DFT results

crystal	case	method	remark	result
the reaction Mo(CH2CHCH2)Cp(CO)2* → Mo(cyclo[CCHCHCHCH])(CH2CHCH2)(CO)2* + H* on Mo(321)	-	optB88-vdW//rev-vdW-DF2	this method puts whole depositions too far uphill	surface reaction energy ΔE, each adsorbate in its own cell -0.84 eV
clean Ru(0001)	reaction SiMe2Cl2 → SiC2H6* + Cl* + Cl* (SiMe2Cl2 = dichlorodimethylsilane), 1.01 nm² periodic slab model	optB88-vdW//r2SCAN+rVV10	not checked against measurements	annealed-surface reaction energy, separated reactants to adsorbed products -2.75 eV
the reaction Ir(hfac)(CO)2* → Ir(CO)2* + hfac* on Ir(111)	hfac: hexafluoroacetylacetonate	optB88-vdW//rev-vdW-DF2	this method puts whole depositions too far uphill	surface reaction energy ΔE, each adsorbate in its own cell 0.18 eV
surface reaction CHCCHCHCHC_ads → CHCCH_ads + CHCHC_ads over Rh(211)	-	RPBE//rev-vdW-DF2	not checked against measurements	surface reaction energy ΔE, each adsorbate in its own cell 0.07 eV
amorphous SiO2 with 4.1 OH/nm²	reaction O-H* + HfCp2Me2 → O-Hf(C5H5)Me2* + CpH (HfCp2Me2 = bis(cyclopentadienyl)dimethylhafnium), 1.45 nm² periodic slab model	optB88-vdW//r2SCAN+rVV10	not checked against measurements; one patch of a glass that a learned potential made; the slab has a lower form	ΔEr for forming the adsorbed products from the non-interacting reactants -1.27 eV; reaction energy including product desorption, relative to the separated reactants -0.75 eV; by-product desorption energy 0.52 eV
the reaction SiCl2CH3* → SiClCH3* + Cl* on Si-terminated C54-TiSi2(111)	-	rev-vdW-DF2	not checked against measurements	surface reaction energy ΔE, each adsorbate in its own cell 0.04 eV
N–O bond cleavage in adsorbed NO, leaving N* and O*, on tetragonal MoSi2(112) with Si termination	-	rev-vdW-DF2	not checked against measurements; the surface itself rearranges	surface reaction energy ΔE, each adsorbate in its own cell -2.68 eV
reaction Ni(Cp)* → Ni(cyclo[CCHCHCHCH])* + H* on Ni-terminated δ-Ni2Si(100) (axes b < a < c)	-	r2SCAN+rVV10//rev-vdW-DF2	this method puts whole depositions too far uphill	surface reaction energy ΔE, each adsorbate in its own cell 0.54 eV
elementary step CH2C(NH2)NH2* → CH2C(NH)NH2* + H* at the Ni/Si-terminated (111) surface of NiSi	-	r2SCAN+rVV10//rev-vdW-DF2	not checked against measurements	surface reaction energy ΔE, each adsorbate in its own cell -0.55 eV
hydroxylated monoclinic-phase HfO2 (-111), OH site density 2.3 per nm² terminal plus 2.3 per nm² bridging	reaction O-H* + GaEt3 → O-GaEt2* + C2H6 (first ligand exchange), 1.31 nm² simulation cell	r2SCAN+rVV10	not checked against measurements; other bonds change too	E_rxn (separated products vs. separated reactants) -2.44 eV; reaction energy ΔE, separated reactants → adsorbed products (before desorption) -1.74 eV
CH3N(CH2)NH2(a) → CH3N(CH)NH2(a) + H(a) on the Co(0001) facet	-	RPBE//rev-vdW-DF2	not checked against measurements	surface reaction energy ΔE, each adsorbate in its own cell -0.02 eV
the reaction C2H6* → C2H5* + H* on Hf/N-terminated HfN(100)	-	optB88-vdW//rev-vdW-DF2	not checked against measurements; the program warned about an electronic state	surface reaction energy ΔE, each adsorbate in its own cell -0.30 eV
elementary step AlH(CH3)Cl* → Al(CH3)Cl* + H* at the Al/Rh-terminated (110) surface of RhAl	-	optB88-vdW//rev-vdW-DF2	this method puts whole depositions too far uphill	surface reaction energy ΔE, each adsorbate in its own cell 0.04 eV
dimer-reconstructed Si(100)-(2×1) surface with each dimer atom capped by one Br	etch step (*Si)2SiBr2 + Br2(g) → (*Si)SiBr3 + *SiBr (Br2 breaking the Si-Si back bond; once the site has reacted with 1 Br2), in-plane supercell area: 1.18 nm2	r2SCAN+rVV10	not checked against measurements; includes the strain of a crowded layer; one ligand starts as a bridge to another atom; other bonds change too	reaction energy ΔEr from the isolated reactants to the product -0.46 eV
the reaction Al(CH3CH(CH2)CH3)2Cl* → Al(CH3CH(CH2)CH3)2* + Cl* on Al-terminated θ-CuAl2(001)	-	optB88-vdW//rev-vdW-DF2	this method puts whole depositions too far uphill	surface reaction energy ΔE, each adsorbate in its own cell 0.23 eV